DFT results

tetragonal La4Cu2O (I4/mmm), substitutional fluorine impurity at the oxygen site (F_O), 1 in 5 by r²SCAN+D4 => density of states N(E) averaged over approximately EF ± 0.4 eV 0.759 states/eV per atom
orthorhombic V2Au (Fmmm) by TM => average volume per atom 15 Å³/atom
(100)-oriented orthorhombic Cd2OSe surface (Cmc2_1), 5.6 Å film by DFT-LDA => E_vac − E_CBM 4.6 eV
hexagonal RbSnBi (P6_3mc), neutral oxygen interstitial (O_i), 24-atom cell by r²SCAN50 (remark: doubtful) => calculated largest Eg near the Fermi energy 1.286 eV, calculated energy separation between the highest filled and lowest empty states 1.286 eV
(11-20)-oriented trigonal ordered AlP0.75As0.25 surface (P3m1), 5.8 Å film by GGA-PBEsol => calculated VBM–CBM gap 1.1 eV
monoclinic YScTaNbO8 (P2) by GGA-PBEsol => volumetric mass density 6.195 g/cm³, ⟨dNN⟩ 1.957 Å, unit-cell edge length a 4.975 Å, unit cell dimension b 5.608 Å, lattice parameter c 5.157 Å, lattice parameter β (conventional cell) 93.59 °
ZrNb3Al2C2 (P3m1), B substituting for C (next to 3 Nb and 3 Zr), 1 in 8 by HSE06 hybrid DFT => density of states N(E) averaged over approximately EF ± 0.4 eV 0.284 states/eV per atom
(10-10)-oriented trigonal SrPt2CuSi2 surface (P-3m1), 10.8 Å film by GGA-PBEsol => surface energy σ 1.7 J/m^2
hexagonal ZrTa2 (P6_3/mmc), substitutional hafnium impurity at the tantalum site (Hf_Ta) (6-fold site), 1 in 24 by GGA-PBEsol => density of states N(E) averaged over approximately EF ± 0.4 eV 1.349 states/eV per atom
rhombohedral RbScIn2Cl6 (R3), neutral chlorine interstitial (Cl_i), 30-atom cell by GGA-PBEsol => maximum atomic displacement in the host lattice 2.366 Å
Au3Ga2Al (Pmmn) by HSE06 hybrid DFT => density of states N(E) averaged over approximately EF ± 0.4 eV 0.253 states/eV per atom
orthorhombic GeSi8C3 (Pmm2), neutral silicon on the carbon site (Si_C) (next to 1 C), 24-atom cell by HSE06 hybrid DFT => density of states N(E) averaged over approximately EF ± 0.4 eV 0.044 states/eV per atom